First-principles data

When the reaction Si-OH + NH3 → Si-NH2 + H2O of one molecule with one Si-OH bond in a-SiO2 (1 OH per 6 Si, Si36O75H6 supercell) (at one 1.61 Å bond in a linkage with Si–O–H angle 125°, chosen for a low saddle-point energy, nearest neighbours 4 O for the attacked Si and 1 H plus 1 Si for the leaving O) is calculated with r2SCAN+rVV10 (remark: the glass is a bond-switching model; other bonds change too), the zero-point correction to the energy of the molecule beside the bond before it reacts (relative to the free gas and the empty glass) is 0.16 eV.

When the reaction Si-C + NH3 → Si-NH2 + H-C of one molecule with one Si-C bond in amorphous SiOCN with 11% H (modelled as Si40O40N18C10H14) (at one 1.84 Å bond picked as typical, with the attacked Si bonded to 1 O and 3 C, and the leaving C to 2 H and 2 Si at angles of 105°, 109° and 114° to the bond) is calculated with r2SCAN+rVV10 (remark: the glass is a bond-switching model; other bonds change too), the zero-point correction to the energy of the molecule beside the bond before it reacts (relative to the free gas and the empty glass) is 0.15 eV.

We ran r2SCAN+rVV10 on the reaction Si-C + NH3 → Si-NH2 + H-C of one molecule with one Si-C bond in hydrogenated a-SiCN containing 39 atom % H (Si36N22C28H54 supercell) (for one 1.92 Å Si–C bond selected for low transition-state energy, attacked Si coordinated by 2 N and 2 C, leaving C by 1 H and 3 Si, at 93°, 102° and 146° to the breaking bond) (remark: the glass is a bond-switching model) and found that its zero-point correction to the energy of the molecule beside the bond before it reacts (relative to the free gas and the empty glass) is 0.03 eV, its zero-point correction to the transition-state energy (relative to the free gas and the empty glass) is -0.01 eV and its zero-point correction to the reaction energy (from the free gas and the empty glass) is 0.12 eV.

When the reaction Si-H + H2O → Si-OH + H2 of one molecule with one Si-H bond in Si44N62H26 model of a-SiN:H with 20% hydrogen content (at one Si–H bond of length 1.49 Å chosen for a low saddle-point energy, with nearest neighbours 1 H and 3 N for the attacked atom and 1 Si for the leaving atom) is calculated with r2SCAN+rVV10 (remark: the glass is a bond-switching model), the zero-point correction to the energy of the molecule beside the bond before it reacts (relative to the free gas and the empty glass) is 0.12 eV, the zero-point correction to the transition-state energy (relative to the free gas and the empty glass) is -0.02 eV and the zero-point correction to the reaction energy (from the free gas and the empty glass, with the by-product removed to the gas) is -0.14 eV.

When the reaction Si-O + NH3 → Si-NH2 + H-O of one molecule with one Si-O bond in amorphous porous organosilicate (SiCOH) with a 2:3 molar ratio of methyl groups to silicon (Si27C18O45H54 structural model) (representative scissile bond of 1.62 Å, attacked Si center bearing 3 O and 1 C, departing O 2-fold coordinated by Si with a bond angle of 152°) is calculated with r2SCAN+rVV10 (remark: the glass is a bond-switching model), the zero-point correction to the energy of the molecule beside the bond before it reacts (relative to the free gas and the empty glass) is 0.04 eV, the zero-point correction to the transition-state energy (relative to the free gas and the empty glass) is 0.03 eV and the zero-point correction to the reaction energy (from the free gas and the empty glass) is 0.08 eV.